Compound & Space group & Case & Method & Result \\
\hline
Ga$_{2}$NAs & R3m & +1.6% biaxial strain in the (0001) plane, other dimensions held & r2SCAN & average nearest-neighbour interatomic distance 2.111 Å; shortest N nearest-neighbour distance 1.957 Å; largest N–ligand distance in the first coordination shell 2.176 Å \\
ZnSnS & P2$_{1}$/m & on the lattice of HgSnS & PBEsol & average nearest-neighbour interatomic distance 2.535 Å; average distance from the Zn site to its 6 nearest neighbors 3.029 Å \\
Ni$_{3}$AgSn$_{3}$ & Cm & on the lattice of Ni3CuSn3 & r2SCAN & average nearest-neighbour interatomic distance 2.514 Å; average distance from the Ag site to its 9 nearest neighbors 2.752 Å \\
orthorhombic perovskite YScO$_{3}$ & - & +1.5% uniaxial strain along [100], other dimensions held & r2SCAN & average nearest-neighbour interatomic distance 2.129 Å; shortest Sc nearest-neighbour distance 2.095 Å; largest Sc–ligand distance in the first coordination shell 2.132 Å \\